LiGd4H3Br8 (space group Pm), U: 5, valence: 3 by r2SCAN+U, with Gd³⁺ and U = 5 eV => r2SCAN+U energy of the highest occupied 4f state -9.6 eV, bottom of the unoccupied 4f states (r2SCAN+U) 1.9 eV